r2SCAN+U run on Tl3NpBr6 (P2_1/c) finished: energy above hull = 28 meV/atom, density = 5.91 g/cm³